Computed values

Compound  Symmetry  System  Functional  E_vac − EF [eV]
HfZr2O  C2/c  (33-1) surface  DFT-r2SCAN  3.1
ZnPdBa  P63/mmc  (10-12)-oriented surface  DFT-r2SCAN  2.7
Mo2O3  P4/mbm  (110)-oriented surface  DFT-r2SCAN  5.6
Th5C4F  C2/m  (101)-oriented surface  DFT-r2SCAN  2.3
Pb2Pt  I4/mcm  (110)-oriented surface  r²SCAN+rVV10  4.0
Th2Tl  I4/mcm  (312) surface  DFT-PBEsol  3.5
Ga2AsSe  P4/mmm  (110)-oriented surface  DFT-r2SCAN  4.5
Sn5Te6  C2/m  (110)-oriented surface  DFT-r2SCAN  4.7
Rh12Ce4Si  Im-3m  (211)-oriented surface  DFT-r2SCAN  3.6
Fe8Co2Si  C2/m  (51-1) surface  DFT-r2SCAN  4.8
RhTbGe  Pnma  (201)-oriented surface  DFT-r2SCAN  3.6
AlHf4C2N  P63/mmc  (10-12)-oriented surface  DFT-r2SCAN  3.4